{"compound": "single Fe adatom at a close-packed step on the Pt(100) surface", "method": "transition-state theory on PBEsol with r²SCAN+rVV10's prefactor", "remark": "the same calculation in r2SCAN+rVV10 missed its lab check on barriers; the prefactor is assumed, and may be tenfold off", "step-edge exchange rate per path for adatom descent at 25 °C [s⁻¹]": 0.022, "step-edge exchange rate per path for adatom descent at 100 °C [s⁻¹]": 17, "step-edge exchange rate per path for adatom descent at 250 °C [s⁻¹]": 33000, "step-edge exchange rate per path for adatom descent at 400 °C [s⁻¹]": 2.2e+06}
{"compound": "a single Ir adatom at an A step (with a square microfacet), with Ni in every second site of its edge, of Ir(111)", "method": "transition-state theory on PBEsol", "remark": "the same calculation in r2SCAN+rVV10 missed its lab check on barriers; the adatom is metastable, as it's lower once it enters or rearranges the surface; the added element's arrangement is assumed; the prefactor is assumed, and may be tenfold off", "step-edge exchange rate per path for adatom descent at 25 °C [s⁻¹]": 2.1e+07, "step-edge exchange rate per path for adatom descent at 100 °C [s⁻¹]": 2.3e+08, "step-edge exchange rate per path for adatom descent at 250 °C [s⁻¹]": 3.5e+09, "step-edge exchange rate per path for adatom descent at 400 °C [s⁻¹]": 1.6e+10}
{"compound": "a single Au adatom at a B step (with a triangular microfacet) of Zr(0001)", "method": "transition-state theory on RPBE with PBEsol's prefactor", "remark": "the same calculation in r2SCAN+rVV10 missed its lab check on barriers; the program warned about an electronic state; the slab's magnetism may be an artefact; the prefactor is assumed, and may be tenfold off", "step-edge exchange rate per path for adatom descent at 25 °C [s⁻¹]": 11000, "step-edge exchange rate per path for adatom descent at 100 °C [s⁻¹]": 450000, "step-edge exchange rate per path for adatom descent at 250 °C [s⁻¹]": 3.2e+07, "step-edge exchange rate per path for adatom descent at 400 °C [s⁻¹]": 3.4e+08}
{"compound": "single Rh adatom at a close-packed step on the Ag(100) surface", "method": "transition-state theory on r²SCAN+rVV10", "remark": "this method missed its lab check on barriers; the adatom is metastable, as it's lower once it enters or rearranges the surface; the prefactor is assumed, and may be tenfold off", "step-edge exchange rate per path for adatom descent at 25 °C [s⁻¹]": 5.5e+06, "step-edge exchange rate per path for adatom descent at 100 °C [s⁻¹]": 8.2e+07, "step-edge exchange rate per path for adatom descent at 250 °C [s⁻¹]": 1.8e+09, "step-edge exchange rate per path for adatom descent at 400 °C [s⁻¹]": 9.9e+09}